Simulation summary

## a Si dangling bond (backed by three O) with added CH3 near the interface of SiO2 on Si(001), 3.1 Å into the amorphous SiO2 from interface 1
HSE06 hybrid DFT results
remark: one site in one model; the site was built around H, so may be tight; a lower structure may be missing; not checked against measurements
E_bind (>0 = bound) relative to free CH3•, charge 0 before and after: 4.21 eV
binding energy (positive if bound) relative to a free CH3 radical (Fermi level at the VBM of Si): 3.96 eV
binding energy (positive if bound) relative to a free CH3 radical (Fermi level at mid-gap of Si): 4.21 eV
binding energy (positive if bound) relative to a free CH3 radical (Fermi level at the CBM of Si): 4.21 eV

## bilayer of H-MoSTe (S-Mo-Te from the bottom) on WSe2 sliding from AbA BcB to AbA CaC stacking, sites lettered from the bottom, anions in capitals, strained to a common lattice
DFT-LDA results
remark: not checked against measurements; the LDA lacks long-range dispersion
interlayer binding energy (in AbA BcB stacking): 14.61 meV/Å²

## gaseous InH3(C2H4), name: (ethylene)trihydridoindium
ωB97X-D3(BJ) results
central atom–ligand distance d(In–H): 1.725 Å
central atom–ligand distance d(In–C): 2.809 Å
smallest C2H4-In-H angle: 93 degrees
largest C2H4-In-H angle: 95 degrees
θ_min(H–In–H): 119 degrees
widest angle at indium between two In–H bonds: 120 degrees

## monoclinic gallium oxide, Sr substitutional on Ga (Sr_Ga), on the 4i site with 6 O neighbours at a mean 2.00 Å
DD-RSH-CAM results
remark: a lower state may be missing; this method missed its lab check on levels
zero-phonon line (ZPL) for electron capture at q = 0: 3.66 eV
lattice reorganization energy λ (e⁻ capture, initial q = 0): 1.39 eV
average vibrational quantum for electron capture by a centre of charge 0: 53 meV
lower limit on the Huang–Rhys factor for electron capture by a center of charge 0: 26.0
classical electron capture barrier ΔEb (initial charge 0): 0.93 eV
peak emission energy Eem for electron capture at charge 0 (if radiative): 2.27 eV